Rh5Ga2As (Pbam) by r2SCAN meta-GGA => ΔH$_{f}$ -0.55 eV/atom
ordered Mg$_{0.75}$Zn$_{0.25}$Pt (P4/mmm, No. 123) by r2SCAN meta-GGA => ΔH$_{f}$ -0.85 eV/atom
La$_{2}$IrSi$_{2}$ (Fdd2, No. 43) by DFT (PBE) => ΔH$_{f}$ -0.80 eV/atom
Tl2TeI6 (P21/c) by r2SCAN+rVV10 => ΔH$_{f}$ -0.43 eV/atom
NaSrSb (P6$_{3}$/mmc, No. 194) by r2SCAN meta-GGA => ΔH$_{f}$ -0.97 eV/atom
CsLiRu$_{2}$O$_{6}$ (P-31m, No. 162) by r2SCAN+rVV10 => ΔH$_{f}$ -1.47 eV/atom
PaB$_{2}$O$_{5}$ (I4$_{1}$/amd, No. 141) by r2SCAN meta-GGA => ΔH$_{f}$ -3.02 eV/atom
Cr$_{4}$B$_{9}$ (R3m, No. 160) by DFT (PBE) => ΔH$_{f}$ -0.38 eV/atom
ZnSiTe$_{3}$ (C222, No. 21) by vdW-DF3-opt2 => ΔH$_{f}$ -0.07 eV/atom
MnFeSc$_{2}$O$_{6}$ (P2$_{1}$/c, No. 14) by r2SCAN meta-GGA => ΔH$_{f}$ -2.82 eV/atom
KNa4Au (I4/mcm) by r2SCAN meta-GGA => ΔH$_{f}$ -0.11 eV/atom
trigonal KBaMg3As3 (P3m1) by r2SCAN+rVV10 => ΔH$_{f}$ -0.93 eV/atom